First-principles data

Q: What does r2SCAN give for Mo3W5N8 (P-3m1) (remark: doubtful: it includes the strain energy of another functional's geometry)?
A: The energy relative to the ordered Cm structure is 16.82 meV/atom.